Calculated properties

## MnPd3Ga2 (space group P4/mmm), (110) surface, 8.9 Å film
HSE06 results
remark: doubtful: it includes the strain energy of another functional's geometry
surface energy: 1.00 J/m²

## trigonal Nb$_{3}$WSi$_{2}$C$_{6}$ (space group P3m1, no. 156), neutral C vacancy (V$_{\mathrm{C}}$) (site 5 of 6), 36 atoms per supercell
r2SCAN results
density of states within about 0.4 eV of the Fermi level: 0.417 states/eV per atom

## orthorhombic La$_{2}$Pd$_{3}$InGa$_{4}$ (space group C222, no. 21)
PBEsol results
density of states within about 0.4 eV of the Fermi level: 0.586 states/eV per atom

## monoclinic PtNb$_{2}$Te$_{6}$ (space group C2/m, no. 12), 2D form, layer count 2
BEEF-vdW results
density of states within about 0.2 eV of the Fermi level: 0.273 states/eV per atom